DFT results

| Formula | Case | Functional | Remark | Bader charge of Co at the start of migration [e] | M_tot (initial state of migration) [μ_B] | Nearest-neighbor distance of Co in the initial state of migration [Å] | E_strain of the glass (initial state of migration) [eV] |
|---|---|---|---|---|---|---|---|
| cobalt interstitial in amorphous Si₄O₅N₂ | charge q = 0, average of all cells | DFT-r2SCAN | a learned potential made the glass; charge or spin leaves the guest in some cells | 0.56 | 1 | 1.85 | 3.08 |